Computed values

With r2SCAN+rVV10, we obtain for a (001)-oriented tetragonal Cs2YbI2Cl2 surface (I4/mmm, tetragonal) a surface energy per unit area of 0.13 J m⁻².
With r2SCAN+rVV10, we obtain for a (211)-oriented cubic BaSrPdAg surface (F-43m, cubic) a surface energy per unit area of 0.69 J m⁻².
With r2SCAN, we obtain for a (130)-oriented orthorhombic HfSi2 surface (Cmmm, orthorhombic) a surface energy per unit area of 1.43 J m⁻².
Calculations on the (10-11) surface of RaPtP (P-6m2) with r2SCAN yield a surface energy per unit area of 0.55 J m⁻².
With r2SCAN+rVV10, we obtain for a (110)-oriented cubic BaPtGe surface (P213, cubic) a surface energy per unit area of 1.01 J m⁻².
Calculations on a (110)-oriented tetragonal YPdAs surface (P4/nmm, tetragonal) with r2SCAN+rVV10 yield a surface energy per unit area of 1.23 J m⁻².
With r2SCAN, we obtain for a (310)-oriented tetragonal Pr2MgNi2 surface (P4/mbm, tetragonal) (no spin) a surface energy per unit area of 1.07 J m⁻².
Calculations on a (100)-oriented NaCl-type YS surface with r2SCAN yield a surface energy per unit area of 0.65 J m⁻².
With r2SCAN+rVV10, we obtain for a (001)-oriented tetragonal PbIF surface (P4/nmm, tetragonal) a surface energy per unit area of 0.13 J m⁻².
With PBE, we obtain for a (211)-oriented φ-AgIn2 surface a surface energy per unit area of 0.50 J m⁻².
Calculations on a (111)-oriented cubic Ni2TaGa surface (Fm-3m, cubic) (no spin) with r2SCAN yield a surface energy per unit area of 2.10 J m⁻².
With r2SCAN+rVV10, we obtain for a (221)-oriented cubic LaPd3B surface (Pm-3m, cubic) (remark: perhaps lowered by a distortion) a surface energy per unit area of 1.22 J m⁻².
With r2SCAN+rVV10, we obtain for a (331)-oriented cubic NaLiPtSb surface (F-43m, cubic) a surface energy per unit area of 0.56 J m⁻².
Calculations on a (001)-oriented tetragonal HfSiSe surface (P4/nmm, tetragonal) with r2SCAN+rVV10 yield a surface energy per unit area of 0.34 J m⁻².
With r2SCAN, we obtain for a (111)-oriented cubic SrAuPb surface (F-43m, cubic) a surface energy per unit area of 0.63 J m⁻².
With r2SCAN, we obtain for a (011)-oriented orthorhombic Th2Ru2Al surface (Immm, orthorhombic) a surface energy per unit area of 1.27 J m⁻².
Calculations on the (010) surface of CaPdH (Cmcm) with r2SCAN yield a surface energy per unit area of 0.57 J m⁻².
Calculations on the (010) surface of RbCoS2 (C2/c) with r2SCAN+rVV10 yield a surface energy per unit area of 0.22 J m⁻².
With r2SCAN+rVV10, we obtain for a (010)-oriented orthorhombic NbSnSb surface (Fmmm, orthorhombic) a surface energy per unit area of 1.26 J m⁻².
Calculations on the (100) surface of SrNiGe (Pnma) (no spin) with r2SCAN yield a surface energy per unit area of 0.86 J m⁻².
Calculations on a (111)-oriented L21 Au2ZrIn surface with r2SCAN+rVV10 yield a surface energy per unit area of 1.29 J m⁻².
Calculations on a (111)-oriented antiperovskite La3InO surface with r2SCAN+rVV10 yield a surface energy per unit area of 1.18 J m⁻².
Calculations on a (001)-oriented tetragonal Ti2Ge2SbS surface (P4/nmm, tetragonal) with r2SCAN yield a surface energy per unit area of 0.67 J m⁻².
Calculations on a (001)-oriented tetragonal BaY2PtO5 surface (P4/mbm, tetragonal) with r2SCAN yield a surface energy per unit area of 1.58 J m⁻².